Sr5CaZn4 in P4/mmm, (110) surface, 5.4 Å film / r2SCAN+D3(BJ)-ATM / specific surface energy 0.59 J m⁻²
Hg<sub>2</sub>MgSTe<sub>2</sub> in Cm, neutral Vac<sub>Hg</sub> defect (next to 2 S and 2 Te), 36-atom cell, from the pure elements / HSE06 / formation enthalpy 1.63 eV
SrAl2Ge2O8 in P-3 / MACE-MPA-0 (machine-learned potential) / enthalpy of formation -2.63 eV/atom
CuGaLaPd in R3m, (11-20) face, 4.3 Å film / HSE12s (remark: doubtful: it includes the strain energy of another functional's geometry) / specific surface energy 1.08 J m⁻²
MgPdPtZr in F-43m, (110) face, 9.2 Å film / EAM (force field) / specific surface energy 1.44 J m⁻²
Hf<sub>2</sub>Te<sub>3</sub> in R-3, neutral Vac<sub>Hf</sub> defect (8-fold site), 30-atom cell, Te-rich / LDA (remark: doubtful: it includes the strain energy of another functional's geometry) / formation enthalpy -1.45 eV
AuIn<sub>2</sub>Ni<sub>2</sub> in P4/mbm, (101) face, 12.0 Å film / r²SCAN / avg. NN distance r<sub>NN</sub> 2.542 Å / slab thickness d between the centres of the outermost atoms 11.39 Å / min. internuclear distance 2.399 Å
AsP in P2<sub>1</sub>/m, Pb<sub>As</sub> defect, 1 in 16 / HSE06+D3(BJ) (remark: doubtful: it includes the strain energy of another functional's geometry) / substitution energy E<sub>sub</sub> 0.45 eV
AlAsB<sub>3</sub>N<sub>3</sub> in Pm, neutral Vac<sub>N</sub> defect (site 2 of 3), 32-atom cell, from the pure elements / r2SCAN+rVV10 / formation enthalpy 3.73 eV
MgNZr<sub>3</sub> in Pmmm, neutral Mg<sub>Zr</sub> defect (site 2 of 2), 30-atom cell / r²SCAN / mean radial displacement of the defect's first coordination shell (positive outward) -0.073 Å / maximum atomic displacement in the host lattice 0.077 Å
CuGe<sub>2</sub>Hg<sub>2</sub>Na<sub>3</sub>S<sub>8</sub> in C2 / HSE06 / mean atomic volume 23.8 Å³/atom
cristobalite-like germanium(IV) selenide in I-42d, Rh<sub>Ge</sub> defect, 1 in 10 / HSE06 (remark: doubtful: the run may have ended in a false, metastable or unconverged electronic or spin state) / calculated largest eigenvalue gap in the neighborhood of the Fermi level 0.343 eV / calculated E<sub>LUMO</sub> − E<sub>HOMO</sub> 0.343 eV [expt.: undoped GeSe2 (amorphous): optical gap = 2.1 eV (298 K)]